Computed values

tetragonal tungsten trioxide (WO3) in I-42d, (001) face by DFT (r2SCAN) => surface energy σ 0.68 J m⁻²
trigonal Pb6Sc7Hf8N12 in P-31m by DFT (r2SCAN) => ΔH_f -1.53 eV atom⁻¹
cubic copper germanide (Cu3Ge) in Pm-3m, (111) face by DFT (r2SCAN) => work function φ 4.80 eV [experiment: Cu3Ge (ε1 (orthorhombic), Pmmn): work function 4.47 eV (film, epitaxial on c-plane sapphire, twinned, average over surface, KPFM)]
tetragonal selenium dioxide (SeO2) in I4/m by r2SCAN+rVV10 => compression modulus 15 GPa
monoclinic RuP2O6 in C2/c by r2SCAN+rVV10 => total magnetic moment per atom 0.00 μB per atom
(11-24)-oriented NiAs-type barium oxide surface in P63/mmc by r2SCAN+rVV10 => valence band maximum below the vacuum level 3.17 eV [experiment: BaO (Fm-3m): ionisation energy 5 eV (photoemission threshold)]
orthorhombic Hf3GeSi5 in Cmcm by DFT-PBEsol => compression modulus 136 GPa
monoclinic Pd11Ag24Te in Cm by DFT (r2SCAN) => elastic modulus (E) 98 GPa